Q: What does r2SCAN+rVV10 give for the band of the symmetric Si-C stretch of CH3 bonded to Si (mixed with the motion of the slab's own bonds; symmetric Si-O stretch of O bonded to two Si; one mode per cell) at the reacting site after the step O-H* + SiMe3(OEt) → O-SiMe2(OEt)* + CH4 on OH-terminated α-cristobalite SiO2(101) with 4.9 single Si-OH groups per nm² (1.6 nm² cell) (remark: the product may have lower forms; less sure, as it couples to atoms that were held)?
A: The assigned motion's contribution to the vibrational band is 48 %.